First-principles data

Cd$_6$Zn$_2$SSe$_7$ in P3m1 / r²SCAN / energy of formation -0.77 eV per atom
Ir2Hg5 in C2/m / PET-OMAD-S (machine-learned potential) / energy of formation 0.26 eV per atom